Simulation summary

crystal, space group, system, method, remark, result
PtSe2Br2, -, "neutral Se-on-Br antisite in a sheet, 20-atom cell", TASK, -, calculated widest gap near the Fermi level 0.478 eV; calculated gap between filled and empty levels 0.478 eV
Zr3CoNi2Al3 (10-10), P-62m, t_film = 5.9 Å, r2SCAN, -, mean distance to the nearest neighbour 2.487 Å; distance between the film's outermost nuclei 4.456 Å; shortest distance between two atoms 2.351 Å
Ti8AlC4, C2/m, "neutral point defect H_i, cell size N_atoms = 26", HSE06, -, density of states within about 0.4 eV of the Fermi level 0.384 states/eV per atom
Zr6AlTe2, P31m, "Br substituting for Te, 1 in 6", HSE06, -, substitution energy 2.13 eV
ordered W0.5Mo0.5S0.5Se1.5, Pmc2_1, -, LDA, -, hole mass (harmonic mean over directions) 0.904 m_e
dihafnium nitride (Hf2N), Pnnm, -, optB88-vdW, -, calculated band gap 0.00 eV
MgCu4Zn3, P4/mmm, -, r2SCAN, -, lattice constant a 4.114 Å; lattice constant c 6.151 Å
ordered CuInSe0.25S1.75, Imm2, -, PBEsol, -, energy of mixing from CuInS2 and CuInSe2 in the P-4m2 structure 3.182 meV/atom
Pd10InHgSe2, I4/mmm, -, vdW-DF, doubtful: it includes the strain energy of another functional's geometry, formation energy -0.18 eV per atom
Sr5Pb3F, Fmmm, "point defect As_Pb (9-fold site), 1 out of 12", HSE06, -, density of states within about 0.4 eV of the Fermi level 0.432 states/eV per atom
WMo3S6Se2, Imm2, "neutral Se vacancy, 24-atom cell", rVV10, -, calculated widest gap near the Fermi level 0.476 eV; calculated gap between filled and empty levels 0.476 eV
chalcopyrite zinc tin diphosphide, -, "point defect Ta_Sn, 1 out of 8", MS1, -, net spin moment of the cell 1 μB; largest spin moment on one atom 0.536 μB
Ba4RhO, P2/m, -, HSE03, -, density of states within about 0.4 eV of the Fermi level 0.554 states/eV per atom
TiNb2Mo, F-43m, "(110) surface, 4.5 Å film", r2SCAN, -, work function 4.40 eV
CoTeBr, C2/m, "two-dimensional structure, number of layers: 1", LDA, -, electron affinity 4.62 eV
potassium hexafluoroarsenate(V) (KAsF6), C2/m, "(001) surface plane, t_film = 16.8 Å", HSE12, -, ionization potential 11.83 eV